Computed values

r2SCAN+rVV10 gives a surface Si atom (bonded to 3 N, and to C of the adsorbate; 0.1 Å below the adsorbate-free surface's top heavy atom) beside the adsorbed product of the step AlMe2(OiPr) → AlMe(OiPr)* + Me* on pristine β-Si3N4(0001) (coverage 0.67 per nm²) (remark: the surface is metastable, as it has a lower form; the product may have lower forms) a shortest Si–N bond of 1.70 angstrom, a longest Si–N bond of 1.83 angstrom and a distance from surface Si to the bonded C atom of the adsorbate of 1.84 angstrom.